Calculations on hexagonal MoMnCu<sub>6</sub> [P-6m2, No. 187] with MACE-MPA-0 (machine-learned potential) (remark: not the ground state) yield a lowest optical phonon at the zone centre (negative if imaginary) of 72.24 cm⁻¹. With Stillinger-Weber (force field), we obtain for tetragonal Cd<sub>7</sub>STe<sub>6</sub> [I-4m2, No. 119] a lowest optical phonon at the zone centre (negative if imaginary) of 30.59 cm⁻¹. With MACE-MPA-0 (machine-learned potential), we obtain for orthorhombic Fe<sub>2</sub>Ir<sub>5</sub>Si [Pbam, No. 55] (remark: not the ground state) a lowest optical phonon at the zone centre (negative if imaginary) of 45.29 cm⁻¹. Calculations on monoclinic BiNbO<sub>4</sub> [C2/c, No. 15] with SevenNet-l3i5 (machine-learned potential) yield a lowest optical phonon at the zone centre (negative if imaginary) of 56.96 cm⁻¹.